Compound	Space group	System	Functional	Total spin magnetic moment of the cell [μ_B]	Maximum spin magnetic moment on a single atom [μ_B]
TiCoInS$_{3}$	P2$_{1}$/m, no. 11	neutral interstitial S, supercell of 36 atoms	HSE06	12	2.084